With HSE, we obtain for a Si dangling bond (backed by three Si, a centre of the Pb family) near the interface of SiO2/Si(111) (model 2) (1.1 Å into Si from interface 2, EF = E_VBM(Si), H2 molecule reference) (remark: one site in one model; not checked against measurements) an E_f from the H-passivated site, q = +1 of 1.04 eV, an E_f from the H-passivated site, q = 0 of 1.18 eV and an E_f from the H-passivated site, q = -1 of 2.17 eV. With HISS, we obtain for a Si dangling bond (back-bonded to two Ge and one O) near the HfO2/SiO2/Si0.75Ge0.25(001) interface with Si0.75Ge0.25 strained to Si (0.4 Å into the Si0.75Ge0.25 from interface 4, the lower (001) face of Si0.75Ge0.25 against SiO2, Fermi level at the VBM of Si0.75Ge0.25, against H2 molecules) (remark: one site in one model; not checked against measurements) an E_f from the H-passivated site, q = +1 of 1.39 eV, an E_f from the H-passivated site, q = 0 of 1.45 eV and an E_f from the H-passivated site, q = -1 of 2.49 eV. Calculations on a C dangling bond back-bonded to three Si atoms near the SiO2/4H-SiC(11-20) interface (0.9 Å into the 4H-SiC from interface 2, Fermi level at the VBM of 4H-SiC, against H2 molecules) with r²SCAN (remark: one site in one model; not checked against measurements) yield an E_f from the H-passivated site, q = 0 of 1.92 eV and an E_f from the H-passivated site, q = -1 of 3.49 eV. Calculations on a Ge dangling bond (backed by two Ge and one Si) near the interface of SiO2 on relaxed Si0.25Ge0.75(001) (0.5 Å into the Si0.25Ge0.75 from interface 2, Fermi level at the VBM of Si0.25Ge0.75, against H2 molecules) with r²SCAN (remark: one site in one model; not checked against measurements) yield an E_f from the H-passivated site, q = +1 of 1.41 eV, an E_f from the H-passivated site, q = 0 of 0.87 eV and an E_f from the H-passivated site, q = -1 of 1.01 eV.